Simulation summary

Crystal  Method  Remark  Result
non-crystalline 51.1ZnO·31.9GeO2·6.4Ga2O3·10.6WO3  r²SCAN+rVV10  a learned potential made the glass  density 5.27 g/cm³
non-crystalline 84.4SiO2·11.6Sc2O3·4Ta2O5  a learned potential  -  density 2.763 g/cm³; number density 66.835 atoms/nm³; mean coordination of the cations 4.332
non-crystalline Ge40Si12Te28Se20  r²SCAN+rVV10  a learned potential made the glass  density 4.846 g/cm³; Young's modulus 33.488 GPa; mean coordination 3.017; mean bond length 2.540 Å; formation energy -0.026 eV/atom
non-crystalline 76Ta2O5·13Lu2O3·11Sc2O3  r²SCAN+rVV10  a learned potential made the glass  density 7.477 g/cm³; Young's modulus 97.677 GPa; mean coordination of the cations 5.793; mean bond length 2.023 Å; formation energy -3.182 eV/atom
non-crystalline (ZnO)0.8(SnO2)0.2  r²SCAN+rVV10  a learned potential made the glass  density 5.87 g/cm³
non-crystalline Ag12Te88  r²SCAN+rVV10  a learned potential made the glass  density 6.244 g/cm³; Young's modulus 24.188 GPa; mean coordination 2.993; mean bond length 2.873 Å; formation energy 0.093 eV/atom
non-crystalline Al0.65Si0.35O1.218N0.305  r²SCAN+rVV10  a learned potential made the glass  density 3.00 g/cm³
non-crystalline 74.2SiO2·15.1Sc2O3·10.7Al2O3  a learned potential  -  density 2.593 g/cm³; number density 71.950 atoms/nm³; mean coordination of the cations 4.391
non-crystalline Si22Sb12Te27Se39  r²SCAN+rVV10  a learned potential made the glass  density 4.27 g/cm³
non-crystalline 93.6TiO2·6.4Bi2O3  r²SCAN+rVV10  a learned potential made the glass  density 4.68 g/cm³
non-crystalline Al0.36Si0.34Y0.3O1.409N0.174  r²SCAN+rVV10  a learned potential made the glass  density 3.56 g/cm³
non-crystalline 88.4SiO2·5.3Al2O3·6.3MgO  r²SCAN+rVV10  a learned potential made the glass  density 2.29 g/cm³